Relaxed structures from a DFT study of CH3OH adsorbed on Mo(321) precovered with 5.4 I per nm²

They can include metastable forms and reference structures, such as a clean host or a free molecule. Learned potentials proposed many of the starting structures, and made any amorphous part.

A slab (CH4I6Mo66O), relaxed in rev-vdW-DF2 with the first 30 atoms held:
78
Lattice="9.9571 0 0 -1.9914 11.1768 0 0 0 25" pbc="T T F"
Mo 0 0 6
Mo 7.966 1.863 6
Mo 5.974 3.726 6
Mo 3.983 5.588 6
Mo 1.991 7.451 6
Mo 0 9.314 6
Mo 2.987 0.532 6.841
Mo 0.996 2.395 6.841
Mo 8.961 4.258 6.841
Mo 6.97 6.121 6.841
Mo 4.978 7.983 6.841
Mo 2.987 9.846 6.841
Mo 5.974 1.065 7.683
Mo 3.983 2.927 7.683
Mo 1.991 4.79 7.683
Mo 0 6.653 7.683
Mo 7.966 8.516 7.683
Mo 5.974 10.379 7.683
Mo 8.961 1.597 8.525
Mo 6.97 3.46 8.525
Mo 4.978 5.322 8.525
Mo 2.987 7.185 8.525
Mo 0.996 9.048 8.525
Mo -0.996 10.911 8.525
Mo 3.983 0.266 9.366
Mo 1.991 2.129 9.366
Mo 0 3.992 9.366
Mo 7.966 5.854 9.366
Mo 5.974 7.717 9.366
Mo 3.983 9.58 9.366
Mo 6.984 0.791 10.209
Mo 5.001 2.66 10.218
Mo 3.004 4.528 10.21
Mo 1.01 6.39 10.227
Mo -0.97 8.25 10.209
Mo 6.995 10.111 10.221
Mo 2.029 8.77 11.044
Mo 0.04 1.316 11.06
Mo 8.009 3.177 11.067
Mo 6.013 5.04 11.071
Mo 4.035 6.892 11.075
Mo 0.05 10.634 11.062
Mo 3.012 1.861 11.841
Mo 1.018 3.708 11.912
Mo -0.981 5.602 11.864
Mo 7.01 7.415 11.912
Mo 5 9.301 11.885
Mo 3.028 11.169 11.917
Mo 5.978 2.327 12.748
Mo 1.985 6.085 12.738
Mo 8.001 9.784 12.691
Mo 7.972 0.491 12.769
Mo 3.979 4.204 12.75
Mo 0.045 7.957 12.776
Mo 3.027 8.536 13.442
Mo 0.987 1.085 13.485
Mo 8.952 3.022 13.497
Mo 6.971 4.762 13.489
Mo 4.997 6.698 13.547
Mo 0.982 10.465 13.491
Mo 5.972 9.032 14.188
Mo 3.956 1.589 14.306
Mo 2.018 3.377 14.287
Mo -0.027 5.337 14.305
Mo 8.046 7.133 14.371
Mo 3.982 10.877 14.371
I 8.883 0.954 15.51
I 5.024 4.599 15.525
I 0.011 8.884 15.631
I 3.992 8.401 16.189
H 6.33 6.902 16.489
O 7.296 7.077 16.517
I 1.141 4.509 16.709
I 4.912 0.876 16.801
H 7.825 5.353 17.598
C 7.868 6.449 17.689
H -1.044 6.77 17.745
H 7.323 6.788 18.581

A slab (CH4I6Mo66O), relaxed in rev-vdW-DF2 with the first 30 atoms held:
78
Lattice="9.9571 0 0 -1.9914 11.1768 0 0 0 25" pbc="T T F"
Mo 0 0 6
Mo 7.966 1.863 6
Mo 5.974 3.726 6
Mo 3.983 5.588 6
Mo 1.991 7.451 6
Mo 0 9.314 6
Mo 2.987 0.532 6.841
Mo 0.996 2.395 6.841
Mo 8.961 4.258 6.841
Mo 6.97 6.121 6.841
Mo 4.978 7.983 6.841
Mo 2.987 9.846 6.841
Mo 5.974 1.065 7.683
Mo 3.983 2.927 7.683
Mo 1.991 4.79 7.683
Mo 0 6.653 7.683
Mo 7.966 8.516 7.683
Mo 5.974 10.379 7.683
Mo 8.961 1.597 8.525
Mo 6.97 3.46 8.525
Mo 4.978 5.322 8.525
Mo 2.987 7.185 8.525
Mo 0.996 9.048 8.525
Mo -0.996 10.911 8.525
Mo 3.983 0.266 9.366
Mo 1.991 2.129 9.366
Mo 0 3.992 9.366
Mo 7.966 5.854 9.366
Mo 5.974 7.717 9.366
Mo 3.983 9.58 9.366
Mo 6.988 0.805 10.211
Mo 4.994 2.663 10.225
Mo 3.006 4.522 10.206
Mo 1.021 6.391 10.221
Mo -0.972 8.245 10.219
Mo 6.991 10.111 10.215
Mo 0.026 1.315 11.038
Mo 8.005 3.174 11.056
Mo 6.019 5.037 11.076
Mo 4.031 6.899 11.066
Mo 2.035 8.774 11.067
Mo 0.041 10.633 11.067
Mo 5.003 9.311 11.832
Mo 2.987 1.869 11.87
Mo 1.015 3.712 11.911
Mo -0.968 5.578 11.879
Mo 7.005 7.441 11.919
Mo 3.012 11.164 11.909
Mo 5.988 2.33 12.732
Mo 2 6.089 12.701
Mo 7.968 9.826 12.74
Mo 7.984 0.484 12.758
Mo 3.988 4.198 12.765
Mo 0.02 7.94 12.781
Mo 1.002 1.088 13.499
Mo 8.96 2.926 13.485
Mo 6.964 4.791 13.497
Mo 4.965 6.764 13.502
Mo 2.999 8.489 13.502
Mo 1.018 10.488 13.488
Mo 2.012 3.467 14.297
Mo -0.1 5.321 14.31
Mo 8.012 7.125 14.303
Mo 5.978 9.081 14.314
Mo 4.076 10.826 14.265
Mo 3.938 1.563 14.362
I 4.865 4.81 15.518
H 2.277 5.907 15.588
I 1.018 8.61 15.574
O 1.653 5.202 15.909
I 8.431 3.702 16.17
I 1.681 1.403 16.267
I 5.564 0.86 16.657
I 7.07 8.301 16.732
C 1.64 5.176 17.373
H 0.997 4.342 17.664
H 2.666 5.02 17.733
H 1.233 6.128 17.741

A slab (CH4I6Mo66O), relaxed in rev-vdW-DF2 with the first 30 atoms held:
78
Lattice="9.9571 0 0 -1.9914 11.1768 0 0 0 25" pbc="T T F"
Mo 0 0 6
Mo 7.966 1.863 6
Mo 5.974 3.726 6
Mo 3.983 5.588 6
Mo 1.991 7.451 6
Mo 0 9.314 6
Mo 2.987 0.532 6.841
Mo 0.996 2.395 6.841
Mo 8.961 4.258 6.841
Mo 6.97 6.121 6.841
Mo 4.978 7.983 6.841
Mo 2.987 9.846 6.841
Mo 5.974 1.065 7.683
Mo 3.983 2.927 7.683
Mo 1.991 4.79 7.683
Mo 0 6.653 7.683
Mo 7.966 8.516 7.683
Mo 5.974 10.379 7.683
Mo 8.961 1.597 8.525
Mo 6.97 3.46 8.525
Mo 4.978 5.322 8.525
Mo 2.987 7.185 8.525
Mo 0.996 9.048 8.525
Mo -0.996 10.911 8.525
Mo 3.983 0.266 9.366
Mo 1.991 2.129 9.366
Mo 0 3.992 9.366
Mo 7.966 5.854 9.366
Mo 5.974 7.717 9.366
Mo 3.983 9.58 9.366
Mo 6.978 0.802 10.222
Mo 5.002 2.667 10.22
Mo 3.021 4.519 10.222
Mo 1.028 6.373 10.217
Mo -0.981 8.245 10.195
Mo 6.989 10.115 10.219
Mo 0.031 1.303 11.031
Mo 4.037 6.904 11.05
Mo 8.009 3.154 11.067
Mo 6.022 5.04 11.08
Mo 2.034 8.78 11.051
Mo 0.05 10.624 11.078
Mo 4.997 0.007 11.927
Mo 3.014 1.847 11.892
Mo 1.007 3.685 11.911
Mo -0.983 5.577 11.876
Mo 7.01 7.44 11.878
Mo 5.005 9.298 11.874
Mo 2 6.075 12.703
Mo 0.004 7.954 12.722
Mo 7.978 9.807 12.741
Mo 7.999 0.487 12.767
Mo 6.028 2.369 12.8
Mo 4.029 4.222 12.764
Mo 2.994 8.52 13.442
Mo 0.977 1.012 13.481
Mo 9.04 2.909 13.489
Mo 7.032 4.874 13.47
Mo 4.951 6.689 13.518
Mo 1.006 10.361 13.567
Mo -0.03 5.433 14.246
Mo 5.936 8.997 14.23
Mo 3.821 1.582 14.283
Mo 2.01 3.448 14.303
Mo 4.097 10.92 14.313
Mo 7.969 7.135 14.356
I 1.081 7.882 15.485
I 6.141 2.231 15.707
I 3.844 5.204 15.681
I 2.031 0.33 16.089
I -0.102 3.577 16.334
O 7.763 7.579 16.543
H 7.219 8.394 16.676
I 4.991 9.685 16.794
H 7.902 5.677 17.311
H 6.246 6.378 17.372
C 7.318 6.583 17.505
H 7.521 6.954 18.519

A slab (CH4I6Mo66O), relaxed in rev-vdW-DF2 with the first 30 atoms held:
78
Lattice="9.9571 0 0 -1.9914 11.1768 0 0 0 25" pbc="T T F"
Mo 0 0 6
Mo 7.966 1.863 6
Mo 5.974 3.726 6
Mo 3.983 5.588 6
Mo 1.991 7.451 6
Mo 0 9.314 6
Mo 2.987 0.532 6.841
Mo 0.996 2.395 6.841
Mo 8.961 4.258 6.841
Mo 6.97 6.121 6.841
Mo 4.978 7.983 6.841
Mo 2.987 9.846 6.841
Mo 5.974 1.065 7.683
Mo 3.983 2.927 7.683
Mo 1.991 4.79 7.683
Mo 0 6.653 7.683
Mo 7.966 8.516 7.683
Mo 5.974 10.379 7.683
Mo 8.961 1.597 8.525
Mo 6.97 3.46 8.525
Mo 4.978 5.322 8.525
Mo 2.987 7.185 8.525
Mo 0.996 9.048 8.525
Mo -0.996 10.911 8.525
Mo 3.983 0.266 9.366
Mo 1.991 2.129 9.366
Mo 0 3.992 9.366
Mo 7.966 5.854 9.366
Mo 5.974 7.717 9.366
Mo 3.983 9.58 9.366
Mo 6.992 0.797 10.218
Mo 4.994 2.666 10.206
Mo 3.002 4.527 10.227
Mo 1.022 6.388 10.209
Mo -0.97 8.248 10.22
Mo 6.984 10.105 10.209
Mo 4.022 6.906 11.048
Mo 0.044 1.314 11.065
Mo 8.003 3.177 11.07
Mo 6.027 5.028 11.077
Mo 2.042 8.771 11.062
Mo 0.041 10.629 11.059
Mo 5.003 -0.001 11.844
Mo 3.01 1.845 11.913
Mo 1.009 3.739 11.864
Mo -0.956 5.552 11.913
Mo 6.992 7.437 11.885
Mo 5.019 9.307 11.917
Mo 7.971 0.463 12.747
Mo 5.969 2.341 12.747
Mo 3.974 4.222 12.739
Mo 0.037 7.922 12.69
Mo 2.034 6.094 12.777
Mo 7.975 9.805 12.765
Mo 5.02 6.676 13.445
Mo 0.987 1.156 13.494
Mo 8.961 2.901 13.48
Mo 2.976 8.603 13.489
Mo 0.988 10.401 13.486
Mo 6.986 4.832 13.552
Mo 7.971 7.17 14.188
Mo 4.003 1.521 14.295
Mo 1.96 3.473 14.302
Mo 3.958 10.907 14.305
Mo 0.081 5.274 14.379
Mo 5.977 9.013 14.368
I 6.989 2.7 15.496
I -1.075 10.254 15.51
I 2.038 7.002 15.62
I 6.028 6.497 16.209
O -0.652 5.033 16.511
H 8.34 5.228 16.512
I 3.077 2.643 16.721
I 4.899 10.153 16.8
H 0.935 4.946 17.808
C -0.102 5.299 17.82
H -0.131 6.376 18.043
H -0.675 4.736 18.57

A slab (CH4I6Mo66O), relaxed in rev-vdW-DF2 with the first 30 atoms held:
78
Lattice="9.9571 0 0 -1.9914 11.1768 0 0 0 25" pbc="T T F"
Mo 0 0 6
Mo 7.966 1.863 6
Mo 5.974 3.726 6
Mo 3.983 5.588 6
Mo 1.991 7.451 6
Mo 0 9.314 6
Mo 2.987 0.532 6.841
Mo 0.996 2.395 6.841
Mo 8.961 4.258 6.841
Mo 6.97 6.121 6.841
Mo 4.978 7.983 6.841
Mo 2.987 9.846 6.841
Mo 5.974 1.065 7.683
Mo 3.983 2.927 7.683
Mo 1.991 4.79 7.683
Mo 0 6.653 7.683
Mo 7.966 8.516 7.683
Mo 5.974 10.379 7.683
Mo 8.961 1.597 8.525
Mo 6.97 3.46 8.525
Mo 4.978 5.322 8.525
Mo 2.987 7.185 8.525
Mo 0.996 9.048 8.525
Mo -0.996 10.911 8.525
Mo 3.983 0.266 9.366
Mo 1.991 2.129 9.366
Mo 0 3.992 9.366
Mo 7.966 5.854 9.366
Mo 5.974 7.717 9.366
Mo 3.983 9.58 9.366
Mo 6.991 0.796 10.221
Mo 5.011 2.654 10.221
Mo 3.005 4.515 10.207
Mo 1.014 6.383 10.23
Mo -0.976 8.24 10.207
Mo 6.985 10.12 10.206
Mo 0.043 10.6 11.044
Mo 0.045 1.325 11.068
Mo 8.023 3.181 11.058
Mo 6.013 5.053 11.057
Mo 4.029 6.898 11.073
Mo 2.018 8.761 11.05
Mo 2.995 1.819 11.875
Mo 1.015 3.74 11.907
Mo -0.972 5.601 11.885
Mo 6.984 7.446 11.896
Mo 4.998 9.297 11.891
Mo 3.011 11.145 11.915
Mo 6 2.353 12.722
Mo 3.99 4.219 12.724
Mo 7.996 9.822 12.668
Mo 8.017 0.493 12.765
Mo 1.994 6.093 12.759
Mo 0.007 7.941 12.793
Mo 6.997 4.814 13.445
Mo 1.028 1.079 13.453
Mo 8.961 3.002 13.508
Mo 4.992 6.665 13.544
Mo 2.982 8.484 13.477
Mo 0.995 10.344 13.545
Mo 3.958 1.653 14.251
Mo 1.99 3.382 14.261
Mo 8.014 7.24 14.308
Mo 5.92 9.037 14.276
Mo 3.954 10.889 14.3
Mo -0.067 5.301 14.419
H -1.483 9.721 15.251
I 5.177 3.94 15.438
I 8.132 1.207 15.616
O 7.807 9.133 15.732
I 4.118 7.773 16.093
I 1.743 10.955 16.298
I 1.599 4.512 16.703
I 8.196 5.859 16.728
C 7.886 9.336 17.178
H 7.764 10.408 17.382
H -1.103 8.97 17.543
H 7.068 8.761 17.623
